Computed values

Calculations on the reaction [C5H7O2]* + HfCp(OMe)3 → OMe* + [C5H7O2]Hf(C5H5)(OMe)2 (HfCp(OMe)3 = (cyclopentadienyl)trimethoxohafnium) at a full inhibitor layer of acetylacetone (enol) (bound by Hacac + NH2* → C5H7O2* + NH3; 3.4 per nm²), less one molecule per cell, on a-Si3N4 with 4.3 NH2/nm² and 4.3 NH/nm² (1.16 nm² cell, gas at 10 Pa) with transition-state theory on optB88-vdW//r2SCAN+rVV10 (remark: not checked against measurements; an unconfirmed saddle; its edge-sharing tetrahedra may be unusually reactive; one patch of a glass that a learned potential made; the slab has a lower form; with estimated vibrations) yield a log10 of the net rate per site in s⁻¹, ignoring competing reactions (150 °C) of -26.3, a log10 of the net rate per site in s⁻¹, ignoring competing reactions (250 °C) of -22.4 and a log10 of the net rate per site in s⁻¹, ignoring competing reactions (350 °C) of -19.7. With transition-state theory on ωB97M-V//r2SCAN+rVV10, we obtain for the reaction O-H* + Si(nBu)(OH)3 → O-Si(nBu)(OH)2* + H2O (Si(nBu)(OH)3 = butyltrihydroxysilane) on amorphous Al2O3 with 7.2 OH per nm² (1.11 nm² cell, gas at 10 Pa) (remark: r2SCAN+rVV10 missed its lab check on sticking probabilities; a lower path may exist; one patch of a glass that a learned potential made; the saddle covers only part of the step; the slab has a lower form; with estimated vibrations) a log10 of the rate constant of the reaction from the adsorbed state in s⁻¹ (250 °C) of 0.9. Calculations on the etch step *GaBr2 + HBr(g) → *GaBr2-Br + H (on 1 Br) (HBr splitting its H-Br bond; once the site has reacted with 2 HBr) on unpassivated surface of amorphous InGaZnO4 (at a site with one Ga that starts bonded to O at 1.86, O at 1.96, O at 2.01, O at 2.03 and Br at 2.36 Å, 1.16 nm² cell) with r2SCAN+rVV10 (remark: one patch of a glass that a learned potential made; the path only exchanges a proton, and ends with the molecule whole; the reference surface relaxed to a lower form; the site starts with other ligands than the equation's) yield a change in the cell's outward dipole (at the transition state, from the surface before the step) of 0.00 e Å. With scalar-relativistic ωB97M-V, we obtain for a two-atom system of uncharged Ne and Sb in free space (lowest electronic state found, relative to the separate atoms) (remark: not checked against measurements) an interaction energy (0.5 Å apart) of 1001.1 eV, an interaction energy (0.6 Å apart) of 569.7 eV, an interaction energy (0.7 Å apart) of 347.6 eV, an interaction energy (0.8 Å apart) of 223.3 eV, an interaction energy (0.9 Å apart) of 143.7 eV and an interaction energy (1 Å apart) of 90.10 eV. With HSE, we obtain for H_i in molybdenite (MoS2) in P63/mmc, No. 194 (remark: not checked against measurements) a highest stable charge of 1 e and a lowest stable charge of -1 e. With GGA-PBEsol, we obtain for the Σ67 (337)[1-10] symmetric tilt grain boundary in diamond-cubic C (remark: from thin grains and few k-points, so it can be tenths of an eV off; a lower structure may exist) a computed band gap of 3.98 eV. With transition-state theory on r2SCAN+rVV10, we obtain for H2 adsorbed on a full inhibitor layer of HCOOH (bound by HCOOH → CHO2* + ½ H2; 7.6 per nm²) on bare Ru(0001) (1.57 nm² cell) (remark: this method missed its lab check on layers' densities and losses) a Arrhenius activation energy of molecular desorption (250 °C) of 0.29 eV, a log10 of the prefactor of molecular desorption in s⁻¹ (250 °C) of 15.3, a log10 of the rate constant of molecular desorption in s⁻¹ (150 °C) of 11.8, a log10 of the rate constant of molecular desorption in s⁻¹ (250 °C) of 12.5 and a log10 of the rate constant of molecular desorption in s⁻¹ (350 °C) of 12.9. Calculations on the band of the O-H stretch of OH bonded to Si (one mode per cell) at the reacting site after the step O-H* + Hf(OMe)4 → O-Hf(OMe)3* + MeOH on α-cristobalite SiO2(101) with 4.9 single silanols per nm² (1.6 nm² cell) with rev-vdW-DF2 (remark: the product may have lower forms) yield a mean length of the stretching bonds of 0.974 Å. With harmonic transition-state theory on rev-vdW-DF2, we obtain for the reaction Ir(EtCp)(CO)2* + H* → Ir(CO)2* + EtCpH* on Ir(111) (EtCpH: 1-ethylcyclopentadiene) (remark: this method missed its lab check on barriers; the saddle is only one stage's, and another may be higher; DFT didn't follow the whole path) a log10 of the forward rate constant in s⁻¹ (200 °C, per site at unit coverages) of -3.7, a log10 of the forward rate constant in s⁻¹ (300 °C, per site at unit coverages) of -0.9, a log10 of the forward rate constant in s⁻¹ (400 °C, per site at unit coverages) of 1.0 and a log10 of the backward rate constant in s⁻¹ (300 °C, per site at unit coverages) of 1.2. Calculations on Si2Sr in P4332, No. 212 (r2SCAN structure) with PBEsol + Boltzmann transport with a constant relaxation time (remark: the same calculation in r2SCAN missed its lab check on Hall coefficients for a constant mean free path; it has a gap, or nearly one, in some functional, so may be no metal) yield an ordinary weak-field Hall coefficient at 295 K (negative if electron-like) of 93.7 ×10⁻¹⁰ m³/C. Calculations on the reaction C5H7O2* + H* → Hacac at a full inhibitor layer of acetylacetone (enol) (bound by Hacac + OH* → C5H7O2* + H2O; 3.3 per nm²) on amorphous HfO2 with 6.7 OH/nm² (1.19 nm² cell) with transition-state theory on rev-vdW-DF2//r2SCAN+rVV10 (remark: r2SCAN+rVV10 missed its lab check on layers' densities and losses; one patch of a glass that a learned potential made) yield a Arrhenius activation energy of the forward reaction (250 °C) of 1.35 eV, a log10 of the rate constant of the forward reaction in s⁻¹ (250 °C) of 0.6, a log10 of the reverse rate constant in s⁻¹ (250 °C) of 7.9, a Arrhenius activation energy of desorption of the gaseous product (250 °C) of 1.26 eV and a log10 of the rate constant of desorption of the gaseous product in s⁻¹ (250 °C) of 6.2. With PBE0-D3(BJ)/SMD//B3LYP-D4, we obtain for the aqueous reaction of water with the InP model cluster In(OH)2(H2O)-PH2 that breaks the In–P bond (1 further explicit water, in pure water, hydrolysis) (remark: this method missed its lab check; the change with temperature is unreliable; the metal has fewer neighbors than in many solids, so may react far more easily than its film; the metal may hold too few waters; ωB97M-V's barriers on metals are below measured ones) a log10 of the Eyring rate per bond in s⁻¹ (80 °C, in pure water) of -0.1 and a log10 of the Eyring rate per bond in s⁻¹ (160 °C, in pure water) of 0.9. Calculations on the step in which adsorbed Al(CH3)2Cl2 and adsorbed RuCl(CO)3 react to give adsorbed Ru(CH3)Cl(CO)3 and adsorbed Al(CH3)Cl2 on Al-terminated RuAl(100) with rev-vdW-DF2 yield a Al-C distance in the transition state (breaking bond) of 3.11 Å, a C-Ru distance in the transition state (forming bond) of 2.60 Å, a magnitude of the transition state's imaginary frequency (rigid slab) of 356 cm-1, a net Bader charge on the adsorbate in the transition state of -2.29 e and a zero-point correction to the forward barrier of -0.02 eV. Calculations on the reaction [C2H3O2]* + Ru(tmm)(CO)3 → [C2H3O2]Ru(tmm)(CO)2* + CO (Ru(tmm)(CO)3 = tricarbonyl(trimethylenemethane)ruthenium) at a full inhibitor layer of acetic acid (bound by AcOH + OH* → C2H3O2* + H2O; 3.8 per nm²), less one molecule per cell, on model Ru native oxide: disordered RuO2 overlayer on Ru(0001), 3.8 OH per nm² (1.57 nm² cell, gas at 10 Pa) with transition-state theory on rev-vdW-DF2//r2SCAN+rVV10 (remark: not checked against measurements; an unconfirmed saddle; its electronic state is in doubt; one patch of a glass that a learned potential made; the reference layer relaxed to a lower form; with estimated vibrations) yield a log10 of the net rate per site in s⁻¹, ignoring competing reactions (150 °C) of -20.0, a log10 of the net rate per site in s⁻¹, ignoring competing reactions (250 °C) of -16.4 and a log10 of the net rate per site in s⁻¹, ignoring competing reactions (350 °C) of -14.0. Calculations on W in Im-3m, No. 229 (in shear on (001) along [100], other stresses relaxed) with r²SCAN (remark: not checked against measurements) yield an engineering shear strain at the peak stress of 24.5 %. With BEEF-vdW on rev-vdW-DF2 geometries, we obtain for an ordered monolayer of the carboxylic acid C13H26O2 (R-COOH → RCOO* + ½ H2, R = dodecyl) on bare Ta(110) (remark: not checked against measurements; a small difference, which magnifies errors; at one density or more, a carboxylate has bent over, and binds through its carbon too) a reaction energy per added molecule (on going from 3.72 to 4.35 per nm², negative if favourable) of -3.6 eV and a reaction energy per added molecule (on going from 4.35 to 5.21 per nm², negative if favourable) of 1.2 eV. With LAK on r2SCAN geometries, we obtain for the O atom (of those within 4 Å) whose 1s level changes most at an O vacancy (charge +2) in amorphous In-Ga-Zn-O (In:Ga:Zn = 2:1:2) (remark: such values missed their lab check; a learned potential made the glass; some sites include a lasting rearrangement of the glass) a size of the quadrupole coupling C_Q of ¹⁷O (mean over 16 sites) of 3.69 MHz, a size of the quadrupole coupling C_Q of ¹⁷O (lowest of 16 sites) of 1.47 MHz, a size of the quadrupole coupling C_Q of ¹⁷O (highest of 16 sites) of 5.72 MHz and a scatter (1σ) of the size of the quadrupole coupling C_Q of ¹⁷O (over 16 sites) of 1.34 MHz. With ωB97M-V/SMD//B3LYP-D4, we obtain for the first transition state in the aqueous cleavage of the Hf-O bond of Hf(OH)3-OAl(OH)2(H2O) (a cluster model of doped or mixed HfO2) by H2O2 (keeping its O-O bond) (3 further explicit waters, etchant at 1 mol/L, a path on which the metal first binds the new group; at this point: Hf-O forms) a Hf-O Wiberg bond order (bond to the leaving group) of 0.45, an intrinsic atomic orbital charge on the central Hf of 1.83 e, an intrinsic atomic orbital charge on the leaving O of -0.87 e and a Hf-O Wiberg bond order (forming bond) of 0.03. Calculations on Na_i in HfO4Zr in Cmmm, No. 65 with r2SCAN with HSE06 band edges + a polaron self-interaction correction (remark: the carriers may be the host's own; a lower state may be missing; the host's gap may be too narrow; the carriers probably lie mostly on the host's atoms) yield a transition level above valence band (+1/0) of 4.73 eV and a transition level below conduction band (+1/0) of 0.56 eV. Calculations on N on Si's site next to interstitial O in diamond cubic Si in Fd-3m (charge 0, spin 1/2, about C1 symmetry) with DD-PBE0 on HSE06 geometries yield a net spin on all the N atoms of 0.06 electrons, a net spin on all the O atoms of 0.01 electrons and a net spin on all the Si atoms of 0.94 electrons. With r2SCAN+rVV10//rev-vdW-DF2, we obtain for the decomposition of chemisorbed or physisorbed AlCl2F to surface-bound AlClF and Cl on Al/Ni-terminated NiAl(110) (remark: this method puts whole depositions too far uphill) a reaction energy (each species adsorbed separately) of 0.18 eV. With B3LYP-D4/C-PCM, we obtain for the first transition state in the aqueous cleavage of the Si-N bond of Si(NH2)F2-N(SiH3)2 (a cluster model of silicon nitride) by HF with H3O⁺ (3 further explicit waters, etchant at 1 mol/L, its parts already together, associative path; at this point: Si-F forms and H transfer) a Si-N distance (bond to the leaving group) of 1.668 Å, a magnitude of the imaginary frequency of 42 cm-1, a Si-F distance (forming bond) of 3.171 Å and an angle between the forming bond and the bond to the leaving group of 82 degrees. Calculations on a vanadium dopant on a Ge site in GeSi3 in P-4m2, No. 115 (an ordered alloy) with HSE yield a distance from the V atom to its nearest neighbour, Si (charge 0) of 2.45 Å, a displacement of the V atom from the lattice site (charge 0) of 0.08 Å, a distance from the V atom to its nearest neighbour, Si (charge -1) of 2.44 Å and a displacement of the V atom from the lattice site (charge -1) of 0.03 Å. With ωB97X-D3(BJ), we obtain for gaseous SnCl2(NH3)⁻ (doublet, in loosely held pieces, anion of: amminedichlorotin) a shortest Sn-Cl distance of 2.485 Å and a Sn-N distance of 3.912 Å. Calculations on the gas-phase dissociation SiMe2(OSiMe3)2 → SiMe2(OSiMe3) + OSiMe3 (parent molecule: octamethyltrisiloxane) with r2SCAN-D4//ωB97X-D3(BJ) (remark: not checked against measurements) yield a bond dissociation energy at 0 K of 5.73 eV. Calculations on WF6 adsorbed on a full inhibitor layer of bis(dimethylamino)dimethylsilane (bound by SiMe2(NMe2)2 → SiC4H12N* + C2H6N*; 1.1 per nm²), less one molecule per cell, on clean TiN(100) surface (1.78 nm² cell) with r2SCAN+rVV10 (remark: not checked against measurements; its electronic state is in doubt) yield a molecular adsorption energy (negative if bound) of -3.99 eV. With LAK + Landauer transport, we obtain for Ni substituting for Si at the asymmetric 104° grain boundary (2 -3 5)/(-1 0 -1) in MnP-type NiSi (lowest arrangement found, 6.33 antisite atoms per nm²) (remark: the same calculation in r2SCAN missed its lab check on pure metals' clean boundaries; includes any change in the boundary's own structure; may depend on the cell's size; may not be converged) a specific resistance added to the clean boundary's of 0.81 fΩ m². Calculations on a Zn atom (bonded to 4 O; 3.07 Å from the defect) at an O vacancy holding one H (charge -1; as H on metal; the missing O was bonded to 3 In and 1 Zn; nearest metals Ga at 1.7 Å, In at 1.7 Å, In at 2.5 Å, In at 2.9 Å and Zn at 3.2 Å) in amorphous In-Ga-Zn-O (In:Ga:Zn = 4:1:1) with r²SCAN (remark: such values missed their lab check; a learned potential made the glass; metals trap two of the electrons, and in HSE06 such forms are almost never as stable as charge +1) yield a quadrupole coupling C_Q of ⁶⁷Zn of -13.6 MHz and a field-gradient asymmetry η of 0.58. With HSE, we obtain for near-interfacial V_O in an amorphous SiO2/InGaZnO4 bilayer, both layers amorphous (3.1 Å into the amorphous InGaZnO4 from interface 2, at a site bonded to 1 Ga + 1 In + 1 Zn, Fermi level at the VBM of amorphous InGaZnO4, against O2 molecules) (remark: one site in one model; not checked against measurements) a formation energy (charge +1) of 1.18 eV and a formation energy (charge 0) of 3.44 eV. With ωB97X-D3(BJ), we obtain for the transition state of the gas-phase abstraction Si(CH3)3(N(CH3)2) + CH3 → Si(CH2)(CH3)2(N(CH3)2) + CH4 (doublet path) a C-H distance (breaking bond) of 1.31 Å, a C-H Mayer bond order (breaking bond) of 0.52, a C-H distance (forming bond) of 1.38 Å and a C-H Mayer bond order (forming bond) of 0.51. With r2SCAN+rVV10, we obtain for Mo_4 cluster on the clean TiC(100) surface (lowest form found, unreacted with the surface) (remark: this method missed its lab check) a binding energy per atom against isolated adatoms (positive if bound) of 1.17 eV, an energy per atom relative to the bulk metal of 1.51 eV, a binding energy per atom against free atoms (positive if bound) of 4.47 eV and an energy to split into adsorbed clusters of 2 and 2 atoms of 3.16 eV. Calculations on a monolayer of WSe2 atop a polar In2S3 monolayer isostructural with α-In2Se3 (2×2 on √3×√3 cells, rotated by 30°, the polar layer strained to fit, the polar layer's dipole towards WSe2, which lies on its fourfold side) with r2SCAN+rVV10 (remark: not checked against measurements) yield a valence band offset (WSe2's edge minus the polar layer's) of 0.316 eV, a valence band edge of WSe2 relative to the vacuum below the polar layer of -7.020 eV, a conduction band offset (WSe2's edge minus the polar layer's) of 0.285 eV and a conduction band edge of WSe2 relative to the vacuum below the polar layer of -5.324 eV.